First-principles data

r2SCAN molecular dynamics gives one impact of a neutral 50 eV Xe atom on p(2×2) asymmetric-dimer model of clean Si(100) (normal incidence, aimed 0.1 Å from the topmost Si atom, impact parameters 0.10 Å to top-layer Si and 1.82 Å to Si lying 1.4 Å below the top, slab temperature 0 K, depth measured from the topmost host atom (negative above it)) (remark: one trajectory, not a mean) a projectile nearest-neighbour distance after 42.3 fs of 2.12 Å, a projectile nearest-neighbour distance after 54 fs of 2.73 Å, a projectile nearest-neighbour distance after 111.3 fs of 2.22 Å, a projectile nearest-neighbour distance after 228.4 fs of 2.83 Å, a projectile nearest-neighbour distance after 354.4 fs of 2.62 Å and a projectile nearest-neighbour distance after 522.4 fs of 2.89 Å.

r2SCAN molecular dynamics gives one impact of a neutral 15 eV Ar atom on (2×1)-O phase on Mo(110), with half a monolayer of O in threefold hollow sites (along the normal, aimed 0.1 Å from the highest Mo atom, closest distance of the line 1.77 Å to O 1.1 Å above the top and 1.78 Å to O 1.1 Å above the top, with the slab at 0 K, depths taken from the host's highest atom, positive beneath, negative above) (remark: one trajectory, not a mean) a projectile nearest-neighbour distance after 64.5 fs of 2.90 Å, a projectile nearest-neighbour distance after 77.2 fs of 3.04 Å, a projectile nearest-neighbour distance after 89.8 fs of 3.05 Å, a projectile nearest-neighbour distance after 115 fs of 3.41 Å and a projectile nearest-neighbour distance after 127.5 fs of 3.78 Å.

r2SCAN molecular dynamics predicts that one impact of a neutral 25 eV Xe atom on Si0.5Ge0.5(100)-(2×1), with one Cl on each dimer atom (incident along the normal, aimed at a point 0.1 Å from the highest Si atom, on a line that passes 0.64 Å from Cl 1.9 Å above the top and 0.10 Å from Si at the top, slab at 0 K, depths below the host's highest atom, negative above it) (remark: one trajectory, not a mean) has a projectile nearest-neighbour distance after 1.3 fs of 4.08 Å, a projectile nearest-neighbour distance after 11.6 fs of 3.46 Å, a projectile nearest-neighbour distance after 22.3 fs of 2.84 Å, a projectile nearest-neighbour distance after 33.4 fs of 2.30 Å, a projectile nearest-neighbour distance after 43.3 fs of 2.11 Å and a projectile nearest-neighbour distance after 46.2 fs of 2.14 Å.

r2SCAN molecular dynamics gives one impact of a neutral 50 eV Ar atom on uncovered TiN(100) substrate (incident at 55° from the normal, on a line that passes 1.00 Å from N at the top and 0.68 Å from Ti 0.2 Å below the top, slab at 0 K, depths below the host's highest atom, negative above it) (remark: one trajectory, not a mean) a projectile nearest-neighbour distance after 0.8 fs of 4.23 Å, a projectile nearest-neighbour distance after 5 fs of 3.91 Å, a projectile nearest-neighbour distance after 9.2 fs of 3.58 Å, a projectile nearest-neighbour distance after 13.4 fs of 3.18 Å, a projectile nearest-neighbour distance after 17.6 fs of 2.79 Å and a projectile nearest-neighbour distance after 21.8 fs of 2.52 Å.

r2SCAN molecular dynamics predicts that one impact of a neutral 5 eV Cl atom on restructured a-Si3N4 with NH2 and NH (incidence ⊥ surface, N 1.12 Å off the incident axis at depth 4.2 Å, Si 0.41 Å off it at depth 5.2 Å, slab T = 0 K, depth from the top host atom (+ below, − above)) (remark: one trajectory, not a mean; a learned potential made the glass) has a projectile nearest-neighbour distance after 1.3 fs of 2.99 Å, a projectile nearest-neighbour distance after 13.3 fs of 2.42 Å, a projectile nearest-neighbour distance after 25.3 fs of 1.99 Å, a projectile nearest-neighbour distance after 37.3 fs of 2.09 Å, a projectile nearest-neighbour distance after 49.3 fs of 2.44 Å and a projectile nearest-neighbour distance after 61.3 fs of 2.11 Å.

r2SCAN molecular dynamics gives one impact of a neutral 15 eV Ar atom on uncovered GaN(10-10) substrate (incident along the normal, aimed at a point 0.1 Å from the middle of the widest gap between the top atoms, on a line that passes 1.64 Å from N at the top and 1.73 Å from Ga 0.3 Å below the top, slab at 0 K, depths below the host's highest atom, negative above it) (remark: one trajectory, not a mean) a projectile nearest-neighbour distance after 1.3 fs of 3.63 Å, a projectile nearest-neighbour distance after 8.9 fs of 3.07 Å, a projectile nearest-neighbour distance after 16.5 fs of 2.56 Å, a projectile nearest-neighbour distance after 24.3 fs of 2.19 Å, a projectile nearest-neighbour distance after 34.2 fs of 1.89 Å and a projectile nearest-neighbour distance after 40 fs of 1.80 Å.